DFT results

Co2Ir2Ni (space group Cm, No. 8) | DFT-LDA (remark: doubtful: it includes the strain energy of another functional's geometry) | energy of mixing from Ir4Ni and Co4Ni in the I4/m structure 17.64 meV/atom